First-principles data

triclinic Sn3Si5C6Ge2 (No. 1); hybrid DFT (HSE06); density of states within about 0.4 eV of the Fermi level: 0.104 states/eV per atom
orthorhombic ZrTa3C4 (No. 47), Hf substituting for Zr (Hf_Zr), 1 in 4; mBEEF; density of states within about 0.4 eV of the Fermi level: 0.307 states/eV per atom
rhombohedral NiTe (No. 160), S substituting for Te (S_Te), 1 in 15; hybrid DFT (HSE06); density of states within about 0.4 eV of the Fermi level: 0.350 states/eV per atom
orthorhombic YNiO3 (No. 62), Cr substituting for Y (Cr_Y), 1 in 8; vdW-DF2 (remark: doubtful: the cells may differ in a second way, such as a distortion that only some of them made, so their differences needn't come from the stated change); density of states within about 0.4 eV of the Fermi level: 0.256 states/eV per atom; spin polarisation near the Fermi level: 16.94 %
tetragonal SrMg2InGe (No. 107), neutral missing Sr atom (v_Sr), 25-atom cell; r²SCAN+rVV10; density of states within about 0.4 eV of the Fermi level: 0.252 states/eV per atom
monoclinic Ti8N3O (No. 12), neutral Ti self-interstitial (Ti_i), 36-atom cell; DFT (LDA); density of states within about 0.4 eV of the Fermi level: 0.723 states/eV per atom
rhombohedral MgNi6Ga8 (No. 148), neutral Ni self-interstitial (Ni_i), 30-atom cell; SOGGA; density of states within about 0.4 eV of the Fermi level: 0.364 states/eV per atom
MgCuP (P63/mmc); r²SCAN+D3(BJ); density of states within about 0.4 eV of the Fermi level: 0.085 states/eV per atom
Sc6NiGa2 (P-62m); DFT (r2SCAN); density of states within about 0.4 eV of the Fermi level: 0.793 states/eV per atom; spin polarisation near the Fermi level: 36.64 %; largest spin moment on one atom: 0.374 μB
BaAuZn2Ge (I4mm), neutral Zn vacancy, 25-atom cell; DFT-PBEsol; density of states within about 0.4 eV of the Fermi level: 0.377 states/eV per atom
tetragonal V3As2 (No. 83), Ga substituting for As (Ga_As) (8-fold site), 1 in 16; DFT (r2SCAN) (remark: doubtful); density of states within about 0.4 eV of the Fermi level: 0.549 states/eV per atom; spin polarisation near the Fermi level: 13.49 %; net spin moment of the cell: 7.84 μB; largest spin moment on one atom: 1.940 μB
rhombohedral PtAuBi2 (No. 166), neutral missing Bi atom (v_Bi), 28-atom cell; TPSS; density of states within about 0.4 eV of the Fermi level: 0.494 states/eV per atom
Ta6WC7 (C2/m), neutral W-on-Ta antisite (site 1 of 3), 56-atom cell; DFT-PBEsol; density of states within about 0.4 eV of the Fermi level: 0.348 states/eV per atom
rhombohedral CaPuO4 (No. 166), neutral missing O atom (v_O) (10-fold site), 24-atom cell; PBEsol+U (remark: doubtful); density of states within about 0.4 eV of the Fermi level: 0.163 states/eV per atom; spin polarisation near the Fermi level: 99.59 %
NbRuCu (I4mm), Ti substituting for Nb, 1 in 9; rev-vdW-DF2; density of states within about 0.4 eV of the Fermi level: 0.650 states/eV per atom
orthorhombic TaMo2ReSe8 (No. 25), Nb substituting for Mo (Nb_Mo) (site 2 of 2), 1 in 4; v2-sregTM; density of states within about 0.4 eV of the Fermi level: 0.349 states/eV per atom; spin polarisation near the Fermi level: 4.31 %; net spin moment of the cell: 0.279 μB; largest spin moment on one atom: 0.141 μB
tetragonal UPS (No. 129), Sb substituting for S (Sb_S), 25% Sb; PBEsol+SOC (remark: doubtful); density of states within about 0.4 eV of the Fermi level: 1.508 states/eV per atom; net spin moment of the cell: 5.033 μB; largest spin moment on one atom: 1.542 μB; largest orbital moment on one atom, in size: 2.109 μB
cubic TaCo2In (No. 225), Sn substituting for In (Sn_In), 12.5% Sn; DFT (r2SCAN); density of states within about 0.4 eV of the Fermi level: 0.205 states/eV per atom; spin polarisation near the Fermi level: 69.00 %; net spin moment of the cell: 17 μB; largest spin moment on one atom: 1.240 μB
triclinic Fe4PdNi7 (No. 2), neutral Pd-on-Fe antisite (Pd_Fe) (next to 3 Fe, 8 Ni and 1 Pd), 24-atom cell; DFT (r2SCAN); density of states within about 0.4 eV of the Fermi level: 0.785 states/eV per atom; spin polarisation near the Fermi level: -64.92 %; net spin moment of the cell: 32.06 μB; largest spin moment on one atom: 3.149 μB
MoAs2 (C2/m); MS0; density of states within about 0.4 eV of the Fermi level: 0.358 states/eV per atom
monoclinic Hf2Zr3C2N3 (No. 8); DFT (r2SCAN); density of states within about 0.4 eV of the Fermi level: 0.224 states/eV per atom
cubic RuRhAlSi (No. 216); HISS; density of states within about 0.4 eV of the Fermi level: 0.201 states/eV per atom
tetragonal BaMg8Al4 (No. 139), neutral Ba self-interstitial (Ba_i), 52-atom cell; HISS; density of states within about 0.4 eV of the Fermi level: 0.346 states/eV per atom
SrCuPtGe2 (I-4m2); optB88-vdW; density of states within about 0.4 eV of the Fermi level: 0.465 states/eV per atom
tetragonal HfPd9Sn2 (No. 123), Zn substituting for Sn (Zn_Sn), 1 in 4; DFT-PBEsol; density of states within about 0.4 eV of the Fermi level: 0.470 states/eV per atom
triclinic NiTeBr (No. 2); rev-vdW-DF2; density of states within about 0.4 eV of the Fermi level: 0.788 states/eV per atom
tetragonal Nb2CrMn (No. 123), neutral Cr-on-Nb antisite (Cr_Nb), 32-atom cell; vdW-DF-cx; density of states within about 0.4 eV of the Fermi level: 0.732 states/eV per atom
trigonal TaNbN2 (No. 156); DFT-PBEsol; density of states within about 0.4 eV of the Fermi level: 0.202 states/eV per atom; shear modulus (Hill average): 221.3 GPa; Young's modulus (Hill average): 549.1 GPa; elastic constant C11: 650.9 GPa; elastic constant C12: 230.5 GPa; elastic constant C13: 184.9 GPa
Ca6Mg3Cu10Au2Ga9 (C222), close pair; DFT-PBEsol; density of states within about 0.4 eV of the Fermi level: 0.461 states/eV per atom; interaction energy of the pair (negative for attraction): 0.010 eV
orthorhombic AuSbTe2 (No. 65), neutral Au self-interstitial (Au_i), 32-atom cell; DFT (r2SCAN); density of states within about 0.4 eV of the Fermi level: 0.436 states/eV per atom
Au5Ag (P-6m2); DFT (r2SCAN) (remark: doubtful); density of states within about 0.4 eV of the Fermi level: 0.307 states/eV per atom
trigonal TiHfTaSe6 (No. 156), neutral missing Se atom (v_Se) (site 3 of 6), 36-atom cell; r²SCAN+rVV10+SOC; density of states within about 0.4 eV of the Fermi level: 0.460 states/eV per atom